{"formula": "C9H6Cl4N4O2", "sg": "P-1", "xc": "HSE", "computed direct band gap [eV]": 1.90, "computed fundamental gap including spin–orbit effects [eV]": 1.82}
{"formula": "Pd2MnSc3", "sg": "Pmmm", "xc": "r²SCAN", "scandium 3d density of states at the Fermi energy per eV per scandium atom": 0.69, "manganese 3d density of states at the Fermi energy per eV per manganese atom": 0.61, "palladium 4d density of states at the Fermi energy per eV per palladium atom": 0.16}